DFT results

HSE predicts that MgZnPb2P4O16 (space group C2/m) (at the lattice parameters of MgZnSn2P4O16) has a theoretical E_g^dir of 2.941 eV.
rev-vdW-DF2 predicts that Ti2Sn3S5Se5 (space group Cm) has a cell volume per atom of 23.2 Å³/atom.
MACE-MPA-0 (machine-learned potential) gives Cs2KCoF6 (space group Fm-3m) a cell volume per atom of 20.7 Å³/atom.
SevenNet-l3i5 (machine-learned potential) gives IrAgCoCu (space group P3m1) (remark: without LO-TO splitting) a highest-frequency Γ mode without LO–TO splitting of 285 cm^-1.
r²SCAN predicts that SnGePb10 (space group P3m1) has a ΔE_f of 0.18 eV/atom.
GLLB-SC gives AlGaS2Se (space group Cmc21) (biaxial ε_∥ = -1.6%, (010) plane) (remark: doubtful) an average electron effective mass of 0.43 m_0.
r2SCAN+D3(BJ) gives antimony pentachloride (space group P21/c) an average electron effective mass of 1.07 m_0.
LDA gives zinc silicate (space group I-42d) an average electron effective mass of 0.33 m_0.
PBEsol+DMFT gives PtPdSe3S (space group P-1) (P-1 site ordering, fraction of unlike pairs = 42%) (remark: doubtful: the cells may differ in a second way, such as a distortion that only some of them made, so their differences needn't come from the stated change) a theoretical electronic band gap of 0.00 eV.
r²SCAN gives Sr4PdAu3 (space group Pmm2) (under uniaxial strain of +1.5% in the [001] direction) a cell volume per atom of 29.2 Å³/atom.
HSE gives ZnGa2SnO6 (space group R3) a volumetric mass density of 6.646 g/cm3, a mean NN distance of 1.952 Å, a cell parameter a of 5.138 Å, a c of 13.76 Å and an average nearest-neighbor distance at the 6-coordinate Ga site of 2.018 Å.
HSE predicts that BiCsSe2 (space group R-3m) has a theoretical E_g^dir of 2.052 eV.
PET-OMat-S (machine-learned potential) gives CrPt5 (space group P4/mmm) a cell volume per atom of 14.9 Å³/atom.
r²SCAN gives ScPd6Ge2 (space group P-62m) (at the lattice parameters of ScPd6Sn2) a mean NN distance of 2.643 Å and an average nearest-neighbor distance at the 11-coordinate Ge site of 2.831 Å.
GGA-PBEsol predicts that Zn7MgSe7Te (space group P3m1) has an average electron effective mass of 0.10 m_0.
GGA-PBEsol predicts that Na2SeS (space group P63mc) (-0.8% biaxial strain in the (10-10) plane) has an average electron effective mass of 0.35 m_0.